Calculated properties

Q: What does r2SCAN give for an In atom (neighbours O at 2.05, 2.06, 2.08 and 2.09 Å; nearest metal In at 3.21 Å; 2.26 Å from the defect) at an O vacancy (charge +1; the missing O was bonded to 1 In, 1 Ga and 1 Zn; nearest metals Ga at 1.7 Å, Zn at 1.9 Å, In at 2.3 Å, Ga at 2.8 Å and Ga at 3.3 Å) in underdense amorphous InGaZnO4 of density 5.53 g/cm³ (remark: not checked against measurements; a learned potential made the glass; this method's Ga and In couplings were 30 to 70% too small in two measured radicals; the isotropic part lacks core polarization; this form is never the stable one in HSE06)?
A: The isotropic hyperfine constant A_iso of ¹¹⁵In is 172 MHz, the principal value of A(¹¹⁵In) with the smallest magnitude is 164 MHz, the middle eigenvalue of the In-115 hyperfine matrix (ordered by magnitude) is 165 MHz and the ¹¹⁵In hyperfine interaction along the principal axis of strongest coupling is 188 MHz.

Task: estimate the r²SCAN with HSE06 band edges result for a Nb substitutional on Si in quartz (silicon dioxide) in P3221 (under the most favourable growth conditions for the dopant, Δμ_Nb = -0.73 eV and Δμ_Si = -1.41 eV relative to the elemental phases) (remark: not converged with the cell's size; an unsure finite-size correction; not checked against measurements).
Answer: E_f(q = -3, E_F = E_VBM) 24.31 eV